Simulation summary

[HSE06] CsF2 [I4/mmm, tetragonal]: density of states within about 0.4 eV of the Fermi level = 0.425 states/eV per atom
[rVV10] beta-vanadium(V) oxide [P21/m, monoclinic], K_V defect (9-fold site), 1/8 substitution: substitution energy = 7.59 eV
[HSE06+D3] InGaS2 [Cm, monoclinic]: mean spacing of the layers = 4.729 Å
[r2SCAN] Cr12Fe2Ru [I4/m, tetragonal]: volume = 11.5 Å³/atom
[PBEsol] ScMoO2 [R-3m], (10-10) surface, 3.5 Å film: density of states within about 0.2 eV of the Fermi level = 0.723 states/eV per atom
[r2SCAN] Rh2NiAl(110) slab [Fm-3m, cubic], thickness t = 10.4 Å: magnetic moment = 0.52 μB/atom
[r2SCAN+D3(BJ)] As4SO3 [P1, triclinic]: bulk modulus = 25 GPa
[LDA] NaSc2BiO6 [R3, rhombohedral], Ca_Na defect, 1/4 substitution (remark: doubtful): net spin moment of the cell = 0.481 μB, largest spin moment on one atom = 0.045 μB
[HSE06] Ag3Sn(10-10) slab [P63/mmc, hexagonal], thickness t = 10.3 Å (remark: doubtful): density of states within about 0.2 eV of the Fermi level = 0.348 states/eV per atom
[HSE06] MgZn3Te4, slab cut parallel to the (11-20) plane, roughly 11 Å in thickness, outermost Te sites occupied by Se: calculated band gap = 2.94 eV
[PET-OMat-S (machine-learned potential)] BaIr2In9 [P6/mmm], Fe substituting for Ir, 1 in 4: substitution energy = 0.91 eV
[r2SCAN+SOC] AuAg2In [P4/mmm], Hg substituting for In, 1 in 8 (remark: doubtful: it includes the strain energy of another functional's geometry): substitution energy = 0.27 eV
[PBEsol] SrIr2CuGa4 [R-3m, rhombohedral] (remark: without LO-TO splitting): highest zone-center phonon = 211 cm-1
[mBEEF] LiNi2P2 [I4/mmm, tetragonal], Mg_Li defect, 1/5 substitution: density of states within about 0.4 eV of the Fermi level = 0.481 states/eV per atom
[MACE-MPA-0 (machine-learned potential)] Sc5ZrIn4 [P4/mmm, tetragonal] (remark: doubtful: it relaxed to a cell whose proportions differ from the given one's by over 8%): lowest optical phonon at the zone centre (negative if imaginary) = 45.84 cm⁻¹
[rev-vdW-DF2] GaTeSiAs [P3m1, trigonal]: volume = 26.4 Å³/atom
[PET-OMat-S (machine-learned potential)] TiAu4 [C2/m, monoclinic], Pb_Au defect, 1/24 substitution: substitution energy = 1.56 eV
[optB86b-vdW] Sr5Au2Ag [Fmmm], In substituting for Au, 1 in 8 (remark: doubtful: it includes the strain energy of another functional's geometry): substitution energy = 1.12 eV
[r2SCAN] CdZn2S3 [R3m, rhombohedral], neutral S_i defect, cell size N_atoms = 24: largest shift of a host atom = 1.072 Å
[LDA] AlB2NSb2 [Cm, monoclinic] (remark: doubtful: the average over energy may be far from the value at the Fermi level itself, and can even change the other way): density of states within about 0.4 eV of the Fermi level = 0.101 states/eV per atom
[LDA] Cs3SO4F [P-43m, cubic], Se_F defect, 1/4 substitution (remark: doubtful: differences from other cells or methods may come from unequal k-meshes, smearings or other settings): largest spin moment on one atom = 0.678 μB
[r2SCAN+SOC] Ba3Sr3Ca [P63/m], (0001) surface, 10.3 Å film: density of states within about 0.2 eV of the Fermi level = 1.641 states/eV per atom
[HSE06] NaBa2Ta3O9 [P-3m1, trigonal], neutral V_Ta defect (site 1 of 2), cell size N_atoms = 30: density of states within about 0.4 eV of the Fermi level = 0.330 states/eV per atom
[r2SCAN] L12 Ni3Fe [Pm-3m], Nb substituting for Fe, 1 in 8: density of states within about 0.4 eV of the Fermi level = 0.599 states/eV per atom, spin polarisation near the Fermi level = -53.00 %, net spin moment of the cell = 37.83 μB, largest spin moment on one atom = 3.304 μB
[N12] Ag8SF6 [R-3, rhombohedral], O_F defect, 1/12 substitution (remark: doubtful: it includes the strain energy of another functional's geometry): substitution energy = 2.58 eV
[r2SCAN] HfZr4CN4 [I4mm, tetragonal], As_N defect (site 2 of 4), 1/20 substitution (remark: doubtful: two programs disagree under PBEsol): substitution energy = 4.60 eV
[PBEsol] LaAuGa2 [R-3m, rhombohedral]: density of states within about 0.4 eV of the Fermi level = 0.478 states/eV per atom
[BEEF-vdW] potassium tetrafluoromanganate(III) [P21/c, monoclinic]: largest spin moment on one atom = 3.687 μB [experimental value: ordered moment = 3.06 μB (for Mn, low temperature, neutron diffraction)]
[rev-vdW-DF2] MgSc2GeO6 [R3] (remark: doubtful: it includes the strain energy of another functional's geometry): formation energy = -3.01 eV/atom
[HISS] KPrO2 [R-3m], (11-20) surface, 3.6 Å film (remark: doubtful: the result may have an error that comes from the set-up or the analysis): largest spin moment on one atom = 1.815 μB
[PET-OMat-S (machine-learned potential)] InGa3Al4N8 [P1, triclinic], neutral Al_Ga defect (site 2 of 3), vs. pure elements, 32 atoms/cell: formation energy = -1.85 eV
[r2SCAN] CuPt-ordered In2PAs, Zn_In defect (next to 3 As and 1 P), 1/14 substitution: substitution energy = 0.73 eV